First-principles data

monoclinic Hf1 N1 Ti3 (C2/m), (10-1) facet; r2SCAN (remark: on (10−1), next to Ti); energy barrier for H$_2$O dissociation from the molecularly adsorbed state (r²SCAN) 0.12 eV; r²SCAN transition state energy for dissociative chemisorption of H$_2$O -1.123 eV; r2SCAN dissociative adsorption energy of H$_2$O (adjacent fragments) -3.76 eV
LiPb3 (I4/mmm), (112) surface; r2SCAN (remark: on (112), O next to Li, H to Pb); energy barrier for H$_2$O dissociation from the molecularly adsorbed state (r²SCAN) 1.36 eV; dissociative adsorption barrier of gas-phase H$_2$O (r2SCAN) 0.69 eV; r²SCAN transition state energy for dissociative chemisorption of H$_2$O 0.693 eV